v2-sregTM predicts that Pb₄SSeTe₂ (space group #166) (remark: doubtful) has a harmonic mean of the directional hole effective masses of 0.144 m0.

PBEsol predicts that potassium azide (KN₃) (space group #123) has a harmonic mean of the directional hole effective masses of 1.946 m0, a c11 of 40.24 GPa, a c12 of 5.60 GPa, a c13 of 10.96 GPa and a c33 of 94.09 GPa.

TASK gives Sr₂GeN₂F₂ (space group #164) (remark: doubtful) a harmonic mean of the directional hole effective masses of 4.563 m0.

HSE06 predicts that IrLiCs₂Br₆ (space group #164) (remark: doubtful) has a harmonic mean of the directional hole effective masses of 2.190 m0.

r2SCAN predicts that Mg₄S₂SeTe (space group #99) has a harmonic mean of the directional hole effective masses of 0.458 m0.

r2SCAN gives Ba₃NP (space group #194) a harmonic mean of the directional hole effective masses of 0.324 m0.

WC gives Zn₂Ca₂AsS₂Cl (space group #44) (remark: doubtful: it relaxed to a cell whose proportions differ from the given one's by over 8%) a harmonic mean of the directional hole effective masses of 0.557 m0.

r2SCAN gives silver aluminum telluride (AgAlTe₂) (space group #84) a harmonic mean of the directional hole effective masses of 0.640 m0.

r2SCAN predicts that Mo₂CaSrO₈ (space group #82) (remark: doubtful) has a harmonic mean of the directional hole effective masses of 2.346 m0.

r2SCAN+D4 gives Na4CsI5 (space group Immm) a harmonic mean of the directional hole effective masses of 1.167 m0.

PBEsol gives Mg2TaN3 (space group C2/c) a harmonic mean of the directional hole effective masses of 0.594 m0, an isotropic shear modulus μ (Hill approximation) of 73.09 GPa, a VRH Young's modulus of 189.2 GPa, an isotropic Poisson ratio (VRH) of 0.295 and a polycrystalline longitudinal elastic wave velocity vl of 6.384 km/s.

LDA predicts that GaBAl₄N₆ (space group #8) has a harmonic mean of the directional hole effective masses of 0.654 m0.

vdW-DF3-opt1 predicts that SnBe₂SiP₄ (space group #82) has a harmonic mean of the directional hole effective masses of 0.261 m0.

PBEsol gives In₂Ca₂SrAs₄ (space group #12) (remark: doubtful: the gap is so narrow that the bands may be inverted) a harmonic mean of the directional hole effective masses of 0.205 m0.

AM05 gives LaInCu2O4 (space group P-3m1) (remark: doubtful: the gap is so narrow that the bands may be inverted) a harmonic mean of the directional hole effective masses of 1.874 m0.

BLYP predicts that MgCsRbBr₄ (space group #107) (remark: doubtful) has a harmonic mean of the directional hole effective masses of 1.576 m0.

LDA+U predicts that Ni2GeO6 (space group C2/m) (remark: doubtful) has a harmonic mean of the directional hole effective masses of 2.056 m0.

PBEsol predicts that Zn₂Hg₂MgS₅ (space group #119) has a harmonic mean of the directional hole effective masses of 0.314 m0, an isotropic shear modulus μ (Hill approximation) of 21.68 GPa, a VRH Young's modulus of 58.64 GPa, a c11 of 101.5 GPa and a c12 of 37.57 GPa.

r2SCAN+rVV10+SOC gives AuCd2AlS4 (space group I-42m) a harmonic mean of the directional hole effective masses of 0.870 m0.

WC predicts that BeZnGe2As4 (space group I-4) has a harmonic mean of the directional hole effective masses of 0.114 m0.

MS2 predicts that AuGeAs (space group #160) has a harmonic mean of the directional hole effective masses of 0.227 m0.

HLE16 gives Cs₃SO₄F (space group #215) (remark: doubtful) a harmonic mean of the directional hole effective masses of 5.559 m0.

PBEsol predicts that IrAlS (space group Pmn21) has a harmonic mean of the directional hole effective masses of 0.432 m0, an isotropic shear modulus μ (Hill approximation) of 80.79 GPa, a VRH Young's modulus of 206.1 GPa, an isotropic Poisson ratio (VRH) of 0.276 and a polycrystalline longitudinal elastic wave velocity vl of 5.466 km/s.

r2SCAN predicts that HfCdNa₂Se₂Te₂ (space group #42) (remark: doubtful) has a harmonic mean of the directional hole effective masses of 0.943 m0.

TM gives Al₄GaP₅ (space group #82) a harmonic mean of the directional hole effective masses of 0.346 m0.

WC gives CsAuICl (space group Cm) a harmonic mean of the directional hole effective masses of 1.607 m0.

SCAN+rVV10 gives InBNP (space group R3m) (remark: doubtful: the gap is so narrow that the bands may be inverted) a harmonic mean of the directional hole effective masses of 0.241 m0.

r2SCAN predicts that B5As2Sb3 (space group Imm2) has a harmonic mean of the directional hole effective masses of 0.218 m0.

WC predicts that MgZnSe2 (space group R-3m) (remark: doubtful: the gap is so narrow that the bands may be inverted) has a harmonic mean of the directional hole effective masses of 0.551 m0.

PBEsol gives Mg₂NBr (space group #166) (remark: doubtful) a harmonic mean of the directional hole effective masses of 0.549 m0.

AM05 predicts that HgMgSiGeAs₄ (space group #82) has a harmonic mean of the directional hole effective masses of 0.074 m0 and a mixing enthalpy with respect to I4̄ MgHgSi₂As₄ and I4̄ MgHgGe₂As₄ of -0.147 meV per atom.

mTASK gives B₃N₂P (space group #21) a harmonic mean of the directional hole effective masses of 0.359 m0.